Simulation summary

NiAs-type barium oxide | MS0 | median optical transition energy: 8.085 eV